DFT results

[rev-vdW-DF2] Al(111) (clean surface), ordered monolayer of the phosphonic acid C18H39O3P (R-PO(OH)2 → RPO3H* + ½ H2, R = octadecyl), molecular coverage 3.63 nm⁻², 1 per periodic cell (remark: not checked against measurements; a thicker slab binds a little more weakly): reaction energy per molecule (from the uncoated surface and the gas, negative if favourable) = -3.96 eV, reaction energy per area (from the uncoated surface and the gas, negative if favourable) = -14.4 eV/nm²
[rev-vdW-DF2] Ni(111) (clean surface), ordered monolayer of the carboxylic acid C13H23F3O2 (R-COOH → RCOO* + ½ H2, R = 12,12,12-trifluorododecyl), molecular coverage 4.81 nm⁻², 1 per periodic cell (remark: not checked against measurements): reaction energy per molecule (from the uncoated surface and the gas, negative if favourable) = -1.76 eV, reaction energy per area (from the uncoated surface and the gas, negative if favourable) = -8.5 eV/nm², work function of the uncoated surface = 5.36 eV